InAl₃Bi₄ (Cm)
functional: r2SCAN meta-GGA
mean bond length between the Bi site and its 4 nearest neighbours: 2.800 angstrom